Simulation summary

Within GGA-PBEsol, Pd5Al (Pnma) is found to have a Drude plasma frequency of 4.5 eV, an rms Fermi velocity of 0.43 ×10⁶ m/s, a total DOS at the Fermi level (both spins) of 0.61 per eV per atom, an EPC constant λ of 0.18, a transport electron-phonon coupling constant of 0.18 and a phonon energy at which the cumulative transport electron-phonon coupling reaches half its total of 15 meV.
Within r²SCAN + SOC, holes in SrLaAsTe (R3m) (remark: The undoped crystal's own electrons and holes change the coefficient by 10 μV/K or more up to 10¹⁸ per cm³ at 900 K, and the second set's often at heavier doping and lower temperature too. Those values hang on the gap, and on giving electrons and holes the same relaxation time. r2SCAN usually makes a gap too narrow. HSE06 gives these bands a gap of 1.12 eV) is found to have a thermopower at 600 K for a doping level of 1e+18 cm⁻³ of 551 uV/K, a thermopower at 600 K for a doping level of 1e+19 cm⁻³ of 356 uV/K, a thermopower at 600 K for a doping level of 1e+20 cm⁻³ of 183 uV/K and a thermopower at 600 K for a doping level of 1e+21 cm⁻³ of 79 uV/K.